First-principles data

Within DFT-r2SCAN, a (101)-oriented surface of SmReCo intermetallic (Imma, orthorhombic) is found to have a WF of 2.49 eV.
Within HSE06 with spin-orbit coupling where it matters, over all directions, lithium yttrium phosphide (Li3YP2) (P-3m1, trigonal) is found to have an electron effective mass m* of 0.34 m_e.
Within DFT-r2SCAN, ZnGeTeO6 (P4_2nm, tetragonal) is found to have an E_form of -1.45 eV per atom.
CaCu2SnGeTe4 (P1, triclinic) was studied in r²SCAN+rVV10, where its min. optical phonon freq. equals 29 cm⁻¹ and its highest zone-centre phonon wavenumber with the longitudinal-optical (LO) correction equals 197 cm⁻¹.
PtSiS (P2_13, cubic) was studied in r²SCAN+rVV10, where its calculated E_g^dir equals 1.85 eV.
Within DFT-r2SCAN, platinum tin oxide (PtSnO4) (C2/m, monoclinic) (temperature: 300) is found to have a phonon thermal conductivity κ_ph in the direction where it is highest, from the Boltzmann equation with r2SCAN at 300 K of 68.78 W/(m K), a directionally averaged lattice thermal conductivity κ_l at 300 K for a monoisotopic composition (Peierls–Boltzmann equation, r2SCAN) of 34.89 W/(m K), a four-phonon (4ph) share of scattering among the phonons responsible for heat transport at 300 K from the Peierls–Boltzmann equation in r2SCAN of 5.0 %, a κ-weighted median phonon MFP (r2SCAN, BTE, 300 K) of 142.4 nm, a phononic thermal conductivity κ_ph parallel to the crystallographic a axis at 300 K from the BTE at the r2SCAN level of 12.19 W/(m K) and a r2SCAN lattice thermal conductivity κ_L in the b direction at 300 K from the phonon Boltzmann equation of 68.78 W/(m K).
Within HSEsol, PF3 (Pnma, orthorhombic) is found to have a magnetization M of 0.00 μB per atom.
Within DFT-r2SCAN, a (112)-oriented surface of FeGa2Al intermetallic (P-42_1m, tetragonal) (NM calculation) (remark: may be polar) is found to have a surface energy σ of 1.72 J m-2.
Within DFT-HSE06, protactinium oxide (Pa2O5) (R-3m, rhombohedral) is found to have a magnetization M of 0.00 μB per atom.
lithium beryllium oxide (Li6BeO4) (P4_2/nmc, tetragonal) was studied in DFT-r2SCAN, where its shear elastic modulus equals 85 GPa and its E equals 199 GPa.
Within r²SCAN+rVV10, a (311)-oriented surface of TiSeS (F-43m, cubic) is found to have a surface energy σ of 0.73 J m-2.
ordered RuGe0.5Si0.5 (P2_1, monoclinic) (temperature: 600, carriers: holes, doping: 19) was studied in DFT-r2SCAN, where its effective polar optical phonon energy ħω_po equals 37 meV and its longitudinal elastic stiffness given to AMSET equals 337 GPa.